Calculated properties

| crystal | system | method | remark | initial-state O 1s binding-energy shift (relative to its element's mean in the defect-free film) [eV] | initial-state O 1s binding-energy shift (relative to the same atom without the defect) [eV] |
|---|---|---|---|---|---|
| amorphous multicomponent oxide with In, Ga and Zn cations in a mole ratio of 1:3:2 | O atom (bonded to 1 In, 2 Ga and 1 Zn; 3.22 Å from the defect) at interstitial H (charge -1; as H on metal; nearest metals Zn at 1.9 Å, In at 1.9 Å, Ga at 2.6 Å, In at 2.8 Å and Zn at 2.8 Å) | r²SCAN | not checked against measurements; a learned potential made the glass; usually not the lowest form at this charge; includes a lasting rearrangement of the glass; without the cell's charged background, about 0.2 eV higher per unit of positive charge; with the core hole its sign may differ | 0.22 | 0.14 |
| low-density a-InGaZnO4 (ρ = 5.24 g/cm³) | O atom (bonded to 2 Ga and 1 Zn; 2.78 Å from the defect) at interstitial H (charge -1; as H on metal; nearest metals Zn at 1.7 Å, Zn at 1.8 Å, Ga at 3.3 Å, In at 3.5 Å and In at 3.6 Å) | r²SCAN | not checked against measurements; a learned potential made the glass; usually not the lowest form at this charge; includes a lasting rearrangement of the glass; without the cell's charged background, about 0.2 eV higher per unit of positive charge; with the core hole its sign may differ | -0.16 | -0.11 |
| amorphous form of Ga2O3 | O atom (bonded to 3 Ga; 2.65 Å from the defect) at an O vacancy holding one H (charge -1; as H on metal; the missing O was bonded to 3 Ga; nearest metals Ga at 1.5 Å, Ga at 1.7 Å, Ga at 2.2 Å, Ga at 2.9 Å and Ga at 3.4 Å) | r²SCAN | not checked against measurements; a learned potential made the glass; metals trap two of the electrons, and in HSE06 such forms are almost never as stable as charge +1; includes a lasting rearrangement of the glass; without the cell's charged background, about 0.2 eV higher per unit of positive charge; with the core hole its sign may differ | -0.39 | -0.20 |
| amorphous In-Ga-Zn oxide (In:Ga:Zn = 4:2:3) | O atom (bonded to 1 In, 1 Ga and 2 Zn; 2.86 Å from the defect) at an O vacancy holding two H (charge 0; as two H on metals; the missing O was bonded to 3 In; nearest metals In at 2.0 Å, In at 2.2 Å, In at 2.3 Å, Ga at 3.0 Å and Zn at 3.1 Å) | r²SCAN | not checked against measurements; a learned potential made the glass; with the core hole its sign may differ | -0.14 | 0.16 |